crystal; symmetry; system; theory; result
Ti₅O; C2/c; neutral Ti vacancy defect (site 2 of 3), 36-atom supercell; r2SCAN meta-GGA; N(E) within ~0.4 eV of E_F 0.812 states/eV per atom
6R-tantalum disulphide; -; substitutional Na on the Ta site (site 2 of 2), 1-in-8 replacement; rVV10; N(E) within ~0.4 eV of E_F 0.495 states/eV per atom
ordered Ge₂.₅Si₄.₅C; Pmm2; neutral Cu in an interstitial position, 32-atom supercell; HSE06 hybrid DFT; N(E) within ~0.4 eV of E_F 0.102 states/eV per atom
BaCu₂In; R3̄m; neutral O in an interstitial position, 32-atom supercell; HSE06 hybrid DFT; N(E) within ~0.4 eV of E_F 0.405 states/eV per atom
Sr₂YRh₄Sb₃; P4̄m2; neutral Sb vacancy defect (5-fold site), 30-atom supercell; DFT (PBEsol); N(E) within ~0.4 eV of E_F 0.634 states/eV per atom
Ag₆Al₅; Cm; substitutional Ge on the Al site (next to 4 Ag and 8 Al), 1-in-15 replacement; r2SCAN meta-GGA; N(E) within ~0.4 eV of E_F 0.298 states/eV per atom
SrRuCoAs2; I-4m2; Ba substituting for Sr, 1 in 5; HSE06 hybrid DFT; N(E) within ~0.4 eV of E_F 0.286 states/eV per atom
K3Ta2PbO9; P-3m1; -; DFT-LDA; N(E) within ~0.4 eV of E_F 0.429 states/eV per atom
Ru2PtGa4; I4/mmm; Ir substituting for Pt, 1 in 4; TM; N(E) within ~0.4 eV of E_F 0.360 states/eV per atom
Ca₅In₂; C2/c; neutral Ca vacancy defect (13-fold site), 28-atom supercell; DFT (PBEsol); N(E) within ~0.4 eV of E_F 0.805 states/eV per atom
Ca₅Al₄; C2/m; neutral Al vacancy defect (next to 1 Al), 36-atom supercell; r2SCAN meta-GGA; N(E) within ~0.4 eV of E_F 0.647 states/eV per atom
platinum digermanide (PtGe₂); Pnnm; (1 1 0) surface, 12.7 Å thick layer; r2SCAN+SOC; N(E) within ~0.4 eV of E_F 0.322 states/eV per atom
Y₄InS₂; P2₁/m; -; HSE12s; N(E) within ~0.4 eV of E_F 0.522 states/eV per atom
Ba₂Au; I4₁/amd; substitutional Zn on the Au site, 1-in-8 replacement; DFT (PBEsol); N(E) within ~0.4 eV of E_F 0.954 states/eV per atom
PtPd₃Te₈; P3̄m1; -; r2SCAN+rVV10; N(E) within ~0.4 eV of E_F 0.431 states/eV per atom
TaNbMoAl₉; Fmm2; substitutional Pb on the Al site (next to 8 Al, 2 Mo and 2 Nb), 1-in-27 replacement; DFT (PBEsol); N(E) within ~0.4 eV of E_F 0.370 states/eV per atom
BaTi4S8; R-3m; neutral Ti vacancy (site 1 of 2), 26-atom cell; DFT (PBEsol); N(E) within ~0.4 eV of E_F 0.415 states/eV per atom
Zr2FeSi2; C2/m; neutral Fe vacancy, 30-atom cell; r2SCAN+rVV10; N(E) within ~0.4 eV of E_F 0.568 states/eV per atom
V₃Cr₃Mn₂; Pmmm; neutral vanadium vacancy defect (site 3 of 3), 32-atom supercell; DFT (PBEsol); N(E) within ~0.4 eV of E_F 0.773 states/eV per atom
La₂Y₃ScTe₆; P1̄; neutral La vacancy defect, 36-atom supercell; DFT (PBEsol); N(E) within ~0.4 eV of E_F 0.632 states/eV per atom
Sc₅Si₃; P6₃/mcm; substitutional Ni on the Si site, 1-in-12 replacement; DFT (PBEsol); N(E) within ~0.4 eV of E_F 0.779 states/eV per atom
TiCu₂Al; P2/m; neutral Ti vacancy defect, 36-atom supercell; r2SCAN meta-GGA; N(E) within ~0.4 eV of E_F 0.702 states/eV per atom
Cr₄AlTe₈; F4̄3m; -; r2SCAN meta-GGA; "N(E) within ~0.4 eV of E_F 0.311 states/eV per atom; near-E_F spin polarization 40.34 %; largest local magnetic moment (spin contribution) 3.254 μB"
4Hc-tantalum(IV) selenide; -; substitutional Cd on the Ta site (site 1 of 2), 1-in-12 replacement; BEEF-vdW; N(E) within ~0.4 eV of E_F 0.636 states/eV per atom